Calculated properties

When the point defect Ar_i in nickel monoaluminide in Pm-3m (in equilibrium with argon at 1 bar, assuming no compound precipitates) is calculated with r2SCAN meta-GGA (remark: not checked against measurements; the small cell strains the interstitial, raising its energy), the log10 of the solubility in Ar atoms per host atom (100 °C) is -166.2, the log10 of the solubility in Ar atoms per host atom (400 °C) is -94.9 and the log10 of the solubility in Ar atoms per host atom (800 °C) is -61.8. When the Ar–vacancy complex in rhodium in Fm-3m (Ar atmosphere, P = 1 bar, vacancy fraction at its equilibrium value, no compounds assumed to form) is calculated with RPBE on rescaled r2SCAN geometries (remark: not checked against measurements), the log10 of the solubility in Ar atoms per host atom (100 °C) is -104.6, the log10 of the solubility in Ar atoms per host atom (400 °C) is -60.8 and the log10 of the solubility in Ar atoms per host atom (800 °C) is -40.5. When the point defect Ar_i in ruthenium aluminide in Pm-3m (in equilibrium with argon at 1 bar, assuming no compound precipitates) is calculated with r2SCAN meta-GGA (remark: not checked against measurements; the small cell strains the interstitial, raising its energy), the log10 of the solubility in Ar atoms per host atom (100 °C) is -163.8, the log10 of the solubility in Ar atoms per host atom (400 °C) is -93.6 and the log10 of the solubility in Ar atoms per host atom (800 °C) is -61.0. We ran PBEsol on rescaled r2SCAN geometries on the point defect Ar_i in copper in Fm-3m (Ar displaces one Cu atom and takes its lattice site, in equilibrium with Ar at 1 bar, neglecting compound formation) (remark: not checked against measurements; the small cell strains the interstitial, raising its energy) and found that its log10 of the solubility in Ar atoms per host atom (100 °C) is -129.4, its log10 of the solubility in Ar atoms per host atom (400 °C) is -74.1 and its log10 of the solubility in Ar atoms per host atom (800 °C) is -48.4.